DFT results

- CrLiSi₂O₆ pyroxene [C2/c]: r2SCAN+U and HSE06 frequency of the strongest IR mode 863 cm⁻¹, intensity of the strongest infrared line 1513 km/mol, total IR intensity 8315 km/mol, ω_LO,max 1201 cm⁻¹
- CsCdAuS2 [Cmme]: r2SCAN+rVV10 and r2SCAN frequency of the strongest IR mode 199 cm⁻¹, intensity of the strongest infrared line 285 km/mol, total IR intensity 794 km/mol, ω_LO,max 342 cm⁻¹
- AlScBa₂S₅ [Cmc2₁]: r2SCAN+rVV10 and r2SCAN frequency of the strongest IR mode 230 cm⁻¹, intensity of the strongest infrared line 698 km/mol, total IR intensity 4224 km/mol, ω_LO,max 509 cm⁻¹
- Be₄Na₁₀Si₄O₁₇ [P-43m]: r2SCAN frequency of the strongest IR mode 926 cm⁻¹, intensity of the strongest infrared line 6134 km/mol, total IR intensity 16729 km/mol, ω_LO,max 1060 cm⁻¹
- WTiCrO₆ [P4₂nm]: r2SCAN+U and HSE06 frequency of the strongest IR mode 284 cm⁻¹, intensity of the strongest infrared line 2381 km/mol, total IR intensity 15115 km/mol, ω_LO,max 801 cm⁻¹
- ZrMnS₃ [P2₁/m]: r2SCAN and PBEsol+U frequency of the strongest IR mode 235 cm⁻¹, intensity of the strongest infrared line 540 km/mol, total IR intensity 2591 km/mol, ω_LO,max 374 cm⁻¹
- V₂Ga₄O₉ [P-3c1]: r2SCAN+U and HSE06 frequency of the strongest IR mode 472 cm⁻¹, intensity of the strongest infrared line 2878 km/mol, total IR intensity 13450 km/mol, ω_LO,max 727 cm⁻¹
- 6H-ZnBa₃Sb₂O₉: r2SCAN frequency of the strongest IR mode 651 cm⁻¹, intensity of the strongest infrared line 2081 km/mol, total IR intensity 9680 km/mol, ω_LO,max 727 cm⁻¹
- InLa₃S₆ [P2₁2₁2]: r2SCAN frequency of the strongest IR mode 182 cm⁻¹, intensity of the strongest infrared line 1175 km/mol, total IR intensity 5381 km/mol, ω_LO,max 370 cm⁻¹
- Cu₃Se₂O₆F₂ [C2/m]: r2SCAN+rVV10 and HSE06 frequency of the strongest IR mode 749 cm⁻¹, intensity of the strongest infrared line 1204 km/mol, total IR intensity 5568 km/mol, ω_LO,max 872 cm⁻¹
- Cu₃Ho₂RbS₅ [Cmcm]: r2SCAN frequency of the strongest IR mode 210 cm⁻¹, intensity of the strongest infrared line 812 km/mol, total IR intensity 3170 km/mol, ω_LO,max 349 cm⁻¹
- Ca₂PN₃ [Cmce]: r2SCAN frequency of the strongest IR mode 891 cm⁻¹, intensity of the strongest infrared line 1119 km/mol, total IR intensity 7569 km/mol, ω_LO,max 1111 cm⁻¹
- Bi₂Sr₂Ba₂O [I4/mmm]: r2SCAN+rVV10 and r2SCAN frequency of the strongest IR mode 247 cm⁻¹, intensity of the strongest infrared line 1487 km/mol, total IR intensity 2825 km/mol, ω_LO,max 284 cm⁻¹
- Mg6NiMnO8 [P4/mmm]: r2SCAN+U and HSE06 frequency of the strongest IR mode 363 cm⁻¹, intensity of the strongest infrared line 5139 km/mol, total IR intensity 9705 km/mol, ω_LO,max 702 cm⁻¹
- Ag₂Sr₂SeSF₂ [P4mm]: r2SCAN frequency of the strongest IR mode 228 cm⁻¹, intensity of the strongest infrared line 560 km/mol, total IR intensity 2130 km/mol, ω_LO,max 372 cm⁻¹
- Mo₃Bi₂O₁₂ [P2₁/c]: r2SCAN frequency of the strongest IR mode 544 cm⁻¹, intensity of the strongest infrared line 3407 km/mol, total IR intensity 20455 km/mol, ω_LO,max 981 cm⁻¹
- Fe₂Sr₃TeO₉ [P-3c1]: r2SCAN+U and HSE06 frequency of the strongest IR mode 637 cm⁻¹, intensity of the strongest infrared line 2713 km/mol, total IR intensity 13309 km/mol, ω_LO,max 767 cm⁻¹
- MnCoO₄ [Pmc2₁]: r2SCAN+U+rVV10 and HSE06 frequency of the strongest IR mode 519 cm⁻¹, intensity of the strongest infrared line 1832 km/mol, total IR intensity 5493 km/mol, ω_LO,max 724 cm⁻¹
- Sr2IrNbO6 [C2/m]: r2SCAN frequency of the strongest IR mode 588 cm⁻¹, intensity of the strongest infrared line 2861 km/mol, total IR intensity 13423 km/mol, ω_LO,max 757 cm⁻¹
- Zn₂OS [I-42d]: r2SCAN frequency of the strongest IR mode 289 cm⁻¹, intensity of the strongest infrared line 680 km/mol, total IR intensity 1818 km/mol, ω_LO,max 508 cm⁻¹
- TiZr₃S₈ [R-3m]: r2SCAN+rVV10 and r2SCAN frequency of the strongest IR mode 140 cm⁻¹, intensity of the strongest infrared line 6440 km/mol, total IR intensity 11862 km/mol, ω_LO,max 359 cm⁻¹
- portlandite (CaO₂H₂): r2SCAN+rVV10 and r2SCAN frequency of the strongest IR mode 283 cm⁻¹, intensity of the strongest infrared line 1394 km/mol, total IR intensity 2021 km/mol, ω_LO,max 3803 cm⁻¹
- Nb₂FeBa₃O₉ [C2/m]: r2SCAN+U and HSE06 frequency of the strongest IR mode 186 cm⁻¹, intensity of the strongest infrared line 2685 km/mol, total IR intensity 19339 km/mol, ω_LO,max 785 cm⁻¹
- CoCu₂Sr₂O₂S₂ [I4/mmm]: r2SCAN and PBEsol+U frequency of the strongest IR mode 323 cm⁻¹, intensity of the strongest infrared line 1259 km/mol, total IR intensity 4251 km/mol, ω_LO,max 579 cm⁻¹